Q: What does PBEsol give for a single Au adatom on monolayer WSe2 (unreacted with the surface) (remark: the same calculation in r2SCAN+rVV10 missed its lab check)?
A: The adsorption energy relative to the isolated gas-phase atom (positive = exothermic) is 1.01 eV.

Task: estimate the PBE0-D3(BJ)//ωB97X-D3(BJ) result for the gas-phase dissociative electron attachment e⁻ + TaO(OMe)2 → TaO(OMe) + OCH3⁻ (remark: not checked against measurements).
Answer: thermochemical threshold Eth(0 K) 3.55 eV

Task: estimate the r2SCAN result for substitutional C adjacent to substitutional In in diamond cubic Si (Fd-3m) (in its lowest form at each charge).
Answer: lowest principal elastic dipole moment at charge -1 and EF = Ev (positive sign: defect expands the lattice) -8.4 eV, intermediate principal value of the elastic dipole tensor (positive = expansive) for charge state -1, Fermi level at the VBM -8.4 eV and highest principal component of the elastic dipole tensor, P_max (charge state -1, Fermi level at the valence band maximum, positive for expansion of the host) -6.0 eV

Task: estimate the r2SCAN+rVV10 result for Hf0.5Zr0.5O2:(Ca,W) in the polar Pca2₁ phase, on 6.25% and 6.25% of cation sites respectively (stress-free, one quasi-random Hf14Zr14Ca2W2O64 cell, uniform polarization reversal through the tetragonal structure) (remark: not checked against measurements).
Answer: ferroelectric switching barrier 35.1 meV per formula unit, ΔE between final and initial polarization states, E_final − E_initial, with dopants kept on their original sites -9.2 meV per formula unit and spontaneous polarisation along c, taken as half the switched charge 52.7 μC/cm²

Task: estimate the harmonic transition-state theory on rev-vdW-DF2 result for the reaction Rh(PF3)4* → Rh(PF3)3* + PF3* on Al/Rh-terminated RhAl(110) (remark: this method missed its lab check on barriers; the saddle has no imaginary mode on a rigid slab).
Answer: log10 of the forward rate constant in s⁻¹ at 200 °C 11.0, log10 of the forward rate constant in s⁻¹ at 300 °C 11.2, log10 of the forward rate constant in s⁻¹ at 400 °C 11.3 and log10 of the reverse rate constant in s⁻¹ at 300 °C, per site at unit coverages -5.5

Task: estimate the RPBE//r2SCAN+rVV10 result for the etch step (*Ge)2(*GeCl)GeCl → (*Ge)2GeCl2 + *Ge (Cl moving from its neighbour; once the site has reacted with 1 Cl2) on bare Ge(100)-p(2×2) buckled-dimer surface (1.28 nm² cell) (remark: not checked against measurements; other bonds change too; the product isn't quite the equation's).
Answer: reaction energy 0.27 eV

Task: estimate the r2SCAN+rVV10 + harmonic transition-state theory on rescaled r2SCAN geometries and vibrations result for S migration by the interstitial mechanism in Ir (Fm-3m) (under 1 bar each of H2S and H2, as if the solution stayed dilute and no compound formed) (remark: not checked against measurements; the small cell strains the interstitial, raising its energy; the small cell strains the saddle, raising its energy).
Answer: log10 permeability in atoms/(m·s) at 100 °C -76.1, log10 permeability in atoms/(m·s) at 400 °C -33.5 and log10 permeability in atoms/(m·s) at 800 °C -13.6

Task: estimate the HSE06 result for Gd on Hf's site in monoclinic HfO2 (P21/c) (with the pure elements as reservoirs) (remark: a hybrid suits this metal reservoir poorly; the guest's 4f shell is frozen; not checked against measurements).
Answer: ΔHf (EF = E_VBM + Eg/2) 1.41 eV, lowest-formation-energy charge state at midgap -1 e, defect formation energy at the valence band maximum (q = +1) 2.67 eV and defect formation energy at the valence band maximum (q = -1) 4.25 eV

Q: What does optB88-vdW//rev-vdW-DF2 give for the elementary step NH2NH* + * → NH2N* + H* on Ni(111) (remark: the same calculation in rev-vdW-DF2 missed its lab check)?
A: The barrier height from the adsorbed reactant to the transition state is 1.21 eV.

Task: estimate the HSE06 result for polar orthorhombic (Pca21) Hf0.25Zr0.75O2 with Ba on 6.25% of the cation sites and compensating vacancies on 3.12% of the O sites (stress-free, one quasi-random Zr23Hf7Ba2O62 cell, single domain, axis 1 the long one and 3 along the polarization as counted from fluorite) (remark: not checked against measurements).
Answer: C11 313 GPa, C22 325 GPa, C33 342 GPa, C23 103 GPa, C13 88 GPa and C12 109 GPa

Task: estimate the PBE0-D3(BJ) result for gaseous MoO2F2.
Answer: Mo–F distance, centre to ligand 1.838 Å, Mo–O distance, centre to ligand 1.66 Å, intrinsic atomic orbital (IAO) charge on the central Mo 1.96 e and q_Bader of the central Mo 2.80 e

Task: estimate the HSE06 result for Ti replacing Ga in hexagonal GaN (in its lowest form at each charge) (remark: not checked against measurements).
Answer: formation energy relative to the unstrained crystal at -1.5% hydrostatic volume strain, defect charge 0 65 meV, formation energy relative to the unstrained crystal at +1.5% hydrostatic volume strain, defect charge 0 -63 meV, E_form(ε_biax = -2%) − E_form(ε_biax = 0), (001) plane, q = 0 169 meV, E_form(ε_biax = +2%) − E_form(ε_biax = 0), (001) plane, q = 0 -187 meV, E_form(ε = -1%) − E_form(ε = 0), uniaxial σ ∥ [100], q = 0, lowest-energy orientation 17 meV and E_form(ε = +1%) − E_form(ε = 0), uniaxial σ ∥ [100], q = 0, lowest-energy orientation -40 meV

Task: estimate the r2SCAN+rVV10 result for one Cr atom on defect-free freestanding single-layer 1H-MoTe2 (where it lands).
Answer: Bader charge of Cr 0.50 e, Hirshfeld magnetic moment of Cr 4.79 μB, M_tot 6 μB and shortest Cr–Te distance d_min 2.75 Å

Q: What does dielectric-dependent r2SCAN hybrid on r2SCAN geometries give for the full 60° dislocation in ZnSe (F-43m) (Burgers vector 1/2⟨110⟩, line along ⟨110⟩, glide plane (111), core structure: glide set, with a 5/7 ring and a single period, dipole array with cores 20 Å apart) (remark: the same calculation in r2SCAN missed its lab check; depends a little on where the elastic correction puts the line; the structures' cores lie at unlike spacings)?
A: The average excess core energy per unit length of the Se and Zn cores over the most stable r2SCAN structure is 0.139 eV/Å.

Q: What does r2SCAN+rVV10//rev-vdW-DF2 give for Cl loss from cyclo[CH(SiCl2)CHCHCHCH]* to the surface, giving cyclo[CH(SiCl)CHCHCHCH]* + Cl*, on Ni/Si-terminated NiSi(111) (remark: the same calculation in rev-vdW-DF2 missed its lab check)?
A: The barrier height from the adsorbed reactant to the transition state is 0.30 eV.

Q: What does B3LYP-D4/C-PCM give for Si–Si scission by HF2⁻(aq) at Si(OH)F-Si in a Si(100) cluster model (edge site, H-terminated Si10 cage) (3 further explicit waters, etchant at 1 mol/L, associative path) (remark: this method missed its lab check)?
A: The Gibbs free energy increase at 25 °C between the two points that define the ωB97M-V barrier is 44.1 kJ/mol.